Task: estimate the HISS result for Zn on Hf's site near the interface of amorphous HfO2 on amorphous InGaZnO4 (0.5 Å into the amorphous HfO2 from interface 2, at a site bonded to 8 O) (remark: one site in one model; shallow levels aren't counted; includes a wider rearrangement of the stack).
Answer: stable charge with the Fermi level at the VBM of amorphous InGaZnO4 2 e and stable charge with the Fermi level at the CBM of amorphous InGaZnO4 -2 e

Task: estimate the DFT-HSE06 result for a near-interface Si2O≡Si• center with added F in HfSiO₄/Si(001) (in the silicon, 0.7 Å away from interface 1 with HfSiO₄, top (001) face) (remark: one site in one model; the site was built around H, so may be tight; a lower structure may be missing; not checked against measurements).
Answer: passivation reaction energy (negative if exothermic) exchanging atoms with F2 molecules (Fermi level at mid-gap of Si) -5.25 eV and passivation reaction energy (negative if exothermic) from HF, releasing 1/2 H2 (Fermi level at mid-gap of Si) -2.35 eV

Task: estimate the DFT-HSE06 result for Ni_Mg in rock salt MgO (charge -1, spin 1/2, about D2h symmetry, nucleus: Ni with 6 O at 2.15 to 2.26 Å, part of the defect and with the most spin) (remark: transition-metal guests' couplings missed their lab check; much of the isotropic part may be the PAW potential's error; the orbital term is left out, and may be large).
Answer: isotropic ⁶¹Ni hyperfine coupling a 66.5 MHz

Task: estimate the harmonic transition-state theory on RPBE//rev-vdW-DF2 result for the reaction H2O* → OH* + H* on Ru(0001) precovered with 5.9 C2H5 per nm² (1.02 nm² cell).
Answer: log10 of the forward rate constant in s⁻¹ (200 °C) 0.7, log10 of the forward rate constant in s⁻¹ (300 °C) 2.4, log10 of the forward rate constant in s⁻¹ (400 °C) 3.7, log10 of the backward rate constant in s⁻¹ (300 °C, per site at unit coverages) 5.0 and log10 of the reaction probability per collision from the gas (300 °C, if the layer doesn't block it) -11.8

Q: What does BEEF-vdW on rev-vdW-DF2 geometries give for an ordered monolayer of the sulfonic acid C8H18O3S (R-SO3H → RSO3* + ½ H2, R = octyl) on bare Pt(111) substrate (coverage 4.28 molecules nm⁻², 2 per surface cell) (remark: this kind of calculation missed its lab check; such changes were mostly too negative; includes a rearrangement of the surface)?
A: The change in work function on coating is -1.32 eV.

Task: estimate the HSE06 on r2SCAN geometries result for an O atom (bonded to 2 In and 1 Ga; 3.22 Å from the defect) at an O vacancy holding one H (charge -1; as H on metal; the missing O was bonded to 1 In, 1 Ga and 2 Zn; nearest metals Zn at 1.8 Å, Zn at 1.9 Å, Ga at 2.1 Å, In at 2.4 Å and In at 3.4 Å) in amorphous In-Ga-Zn-O (In:Ga:Zn = 2:3:1) (remark: such values missed their lab check; a learned potential made the glass; metals trap two of the electrons, and in HSE06 such forms are almost never as stable as charge +1).
Answer: quadrupole coupling C_Q of ¹⁷O 5.86 MHz

Task: estimate the DD-PBE0 on HSE06 geometries result for Mo on Al's site in α-Al2O3 (R-3c) (charge +2, spin 1/2, about C1 symmetry, nucleus: Al with 6 O at 1.80 to 2.06 Å, 2.89 Å from the atom with the most spin) (remark: the isotropic part lacks core polarization).
Answer: isotropic ²⁷Al hyperfine coupling a 18.9 MHz and axial ²⁷Al hyperfine coupling b (A∥ = a + 2b) 1.28 MHz

Q: What does DFT-r2SCAN give for an O atom (bonded to 2 In, 1 Ga and 1 Zn; to 1 In, 1 Ga and 1 Zn without the defect; 3.33 Å from the defect) at interstitial H (charge -1; as a hydroxyl; nearest metals Ga at 2.4 Å, Zn at 2.4 Å, In at 2.5 Å, In at 2.8 Å and Ga at 3.3 Å) in amorphous InGaZnO4 (cooled at 3 K/ps) (remark: such values missed their lab check; a learned potential made the glass; it may ionize in a larger cell; metals trap two of the electrons, and in HSE06 such forms are almost never as stable as charge +1; includes a lasting rearrangement of the glass)?
A: The quadrupole coupling C_Q of ¹⁷O is -2.42 MHz and the field-gradient asymmetry η is 0.34.

Task: estimate the HSE06 ΔSCF on r2SCAN geometries result for an O atom (neighbours In at 2.09 Å (which has 5 O), In at 2.12 Å (5 O), In at 2.24 Å (6 O), In at 2.50 Å (5 O); 2.54 Å from the defect) at interstitial H (charge -1; as H on metal; nearest metals In at 1.8 Å, In at 2.2 Å, In at 2.8 Å, In at 3.0 Å and In at 3.3 Å) in a-In-Zn-O (cation ratio In:Zn = 5:1) (remark: not checked against measurements; a learned potential made the glass; the structure isn't a minimum in HSE06; usually not the lowest form at this charge; without the cell's charged background, about 0.2 eV higher per unit of positive charge).
Answer: core-level O 1s binding-energy shift (relative to its element's mean in the defect-free film) -0.23 eV

Q: What does r2SCAN+rVV10 on rev-vdW-DF2 geometries give for an ordered monolayer of the phosphonic acid C11H25O3P (R-PO(OH)2 → RPO3H* + H*, R = undecyl, H* on a surface anion) on bare wurtzite ZnO(10-10) (remark: not checked against measurements; a small difference, which magnifies errors; at one density or more, a proton has passed between the heads, so the equation gives their average form)?
A: The reaction energy per added molecule (on going from 2.98 to 3.98 per nm², negative if favourable) is -3.2 eV.

Task: estimate the HSE06+rVV10 on r2SCAN+rVV10 geometries result for Cr adatom on freestanding perfect graphene, biaxially stretched by 4% (remark: the same calculation in r2SCAN+rVV10 missed its lab check).
Answer: binding energy (at its deepest site, against the free atom, positive if bound) 0.49 eV

Q: What does RPBE on rescaled r2SCAN geometries give for a free-standing 3.1 nm thick (110) film of ScAl (Pm-3m) (13 atomic layers, 300 K, current along [1-10]) (remark: not checked against measurements)?
A: The ballistic conductance per width (Fermi level shifted by -0.2 eV) is 15.6 G₀/nm, the ballistic conductance per width (Fermi level shifted by -0.1 eV) is 15.1 G₀/nm, the ballistic conductance per width (Fermi level shifted by +0.1 eV) is 15.1 G₀/nm and the ballistic conductance per width (Fermi level shifted by +0.2 eV) is 17.0 G₀/nm.

Q: What does DFT-HSE06 give for the C_O–Mg_Zr center in monoclinic O₂Zr (charge +1, spin 1/2, on the O site with 3 Zr at a mean 2.09 Å, about C1 symmetry, nucleus: Zr with 7 O at 2.10 to 2.20 Å, 3.36 Å from the atom with the most spin) (remark: this charge is never the stable one)?
A: The quadrupole coupling eQVzz/h of ⁹¹Zr is -30.0 MHz, the field-gradient asymmetry η is 0.72, the net spin on the atom (in its Voronoi cell) is 0.009 electrons, the net s spin on the atom (in its PAW sphere) is 0.002 electrons, the net p spin on the atom (in its PAW sphere) is 0.001 electrons and the net d spin on the atom (in its PAW sphere) is 0.006 electrons.

Q: What does r2SCAN+rVV10 give for substitutional Si_Hf defect at the (010) 180° domain wall of Pca2_1 HfO₂ (tetragonal pattern retained, polar layers in registry, -2% biaxial strain perpendicular to the polar axis, charge state 0, defect at fractional (0, 0, 0) of the non-polar parent, 52 Å² of wall area per defect, wall motion with oxygen remaining inside its cation tetrahedron) (remark: not checked against measurements; the wall slides freely from some places; a well on the path isn't counted)?
A: The highest overall climb for the wall to pass the defect (easier direction) is 0.877 eV and the highest overall climb for the wall to pass the defect (harder direction) is 0.878 eV.

Q: What does DFT-r2SCAN give for a single interstitial Co atom in a-LaAlO₃ (charge state q = -1, lowest-energy site per supercell, averaged over supercells) (remark: this method missed its lab check; a learned potential made the glass)?
A: The distance from Co to its nearest atom is 1.85 Å.

Task: estimate the r2SCAN + one-dimensional multiphonon theory with HSE06 coupling result for the Be_Ga–Vac_N center in α-GaN (total magnetic moment 0 μB for q = +2 and 1 μB for q = +1) (remark: one charge is never the lowest (negative U); such values missed their lab check badly, and real capture can be far faster).
Answer: direct multiphonon capture cross-section at 300 K (hole capture at charge +1) 1.2e-18 cm²